Computed values

DFT-HSE06 gives Se(N) in beta-Si3N4 in P63/m (on the N site with 3 Si neighbours at a mean 1.74 Å, net spin 1 μB at charge -2 and 0 μB at charge -3) (remark: it has rearranged away from the named sites; one charge is never the lowest (negative U); such values missed their lab check) a relaxation energy (charge -2, from the geometry of charge -3) of 1.37 eV and a relaxation energy (charge -3, from the geometry of charge -2) of 1.05 eV.

DD-r²SCAN gives a vacancy of Zr in HfZrO4 in Pc (net spin 0 μB at charge 0 and 1 μB at charge -1) (remark: the same atoms are lower as another defect; a lower electronic state was found; such values missed their lab check) a relaxation energy (charge 0, from the geometry of charge -1) of 2.47 eV and a relaxation energy (charge -1, from the geometry of charge 0) of 4.30 eV.

DD-r²SCAN predicts that Be(C) in 4H-SiC (on the quasi-cubic site of C, net spin 2 μB at charge 0 and 1 μB at charge -1) (remark: the same atoms are lower as another defect; the spin is unsure; such values missed their lab check) has a relaxation energy (charge 0, from the geometry of charge -1) of 0.45 eV, a Huang Rhys factor (charge 0, from the geometry of charge -1) of 7.8, an effective phonon energy (charge 0, along the 0/-1 configuration coordinate) of 51 meV, a relaxation energy (charge -1, from the geometry of charge 0) of 0.44 eV, a Huang Rhys factor (charge -1, from the geometry of charge 0) of 7.7 and an effective phonon energy (charge -1, along the 0/-1 configuration coordinate) of 51 meV.

DFT-HSE06 predicts that La(Hf) in baddeleyite-type HfO2 (net spin 2 μB at charge +1 and 1 μB at charge 0) (remark: the same atoms are lower as another defect; from an extrapolated curve; such values missed their lab check) has a relaxation energy (charge +1, from the geometry of charge 0) of 1.13 eV and a Huang Rhys factor (charge +1, from the geometry of charge 0) of 31.